Simulation summary

Crystal; Space group; System; Theory; Cell spin magnetic moment [μ_B]; Maximum local spin moment [μ_B]
ordered W₀.₂₅Mo₀.₇₅S₂; Imm2; iron incorporated on the molybdenum sublattice (site 1 of 2), sublattice concentration 1/6; r2SCAN+D3(BJ); 2.001; 2.290
ZnCdMgO₃; P3m1; neutral cadmium vacancy, 24-atom host supercell; PBE+D3(BJ); 2; 0.294